Calculated properties

1. gaseous HfF2(NMe2)2, name: bis(dimethylamido)difluorohafnium: r2SCAN-D4//ωB97X-D3(BJ) (remark: not checked against measurements; the ion is at best metastable) anion vertical detachment energy 1.23 eV